{"formula": "MgCoAl4O8", "sg": "F-43m", "xc": "r²SCAN", "mass density [g/cm³]": 4.005, "mean nearest-neighbour (NN) spacing [Å]": 1.919, "unit cell dimension a [Å]": 8.089, "mean distance between the magnesium site and the 4 closest atoms [Å]": 1.943}
{"formula": "Cs2VCl5Br", "sg": "I4mm", "xc": "PET-OMat-S (machine-learned potential)", "bulk elastic modulus [GPa]": 8}
{"formula": "PtIn2SnO6", "sg": "R3", "xc": "GGA-PBEsol", "remark": "doubtful: the average over energy may be far from the value at the Fermi level itself, and can even change the other way", "DOS near E_F (about ±0.2 eV) [states/eV per atom]": 0.174}
{"formula": "C4H6N6Se3", "sg": "C2/c", "xc": "r²SCAN+D3(BJ)", "formation enthalpy [eV atom⁻¹]": 0.04}
{"formula": "Ti6PdSe2", "sg": "P-62m", "xc": "PET-OMat-S (machine-learned potential)", "lowest q = 0 optical phonon frequency ν_opt (minus sign if imaginary) [cm⁻¹]": 105.0}
{"formula": "W3CrMn8", "sg": "P3m1", "xc": "MACE-MPA-0 (machine-learned potential)", "arithmetic mean of the Voigt and Reuss shear moduli [GPa]": 91.18, "E_VRH [GPa]": 239.5, "elastic stiffness coefficient c11 [GPa]": 335.4, "elastic stiffness coefficient c12 [GPa]": 148.6, "elastic stiffness coefficient c13 [GPa]": 153.5, "elastic stiffness coefficient c33 [GPa]": 342.7}
{"formula": "Ni9GeSb2", "sg": "P4/mmm", "case": "-2% uniaxial strain along [001]", "xc": "GGA-PBEsol", "volume [A^3/atom]": 11.9}
{"formula": "TaTiSi", "sg": "P4/nmm", "xc": "HSE", "volume [A^3/atom]": 16.4}